r2SCAN run on a fault with a vector of about [0.58 -0.66 0.5], which began as the Rh-rich antiphase boundary on (2 1 0) with displacement vector 1/2[1 -1 1] in CsCl-type RhAl (remark: not checked against measurements; it slid to another displacement vector as it relaxed) finished: anti-phase boundary energy with μ_Al set to that of elemental aluminum = 2.775 J/m^2
r2SCAN run on the Al-rich antiphase boundary on (1 0 0) with displacement vector 1/2[1 -1 1] in CsCl-type RuAl (remark: not checked against measurements) finished: anti-phase boundary energy with μ_Al set to that of elemental aluminum = -1.465 J/m^2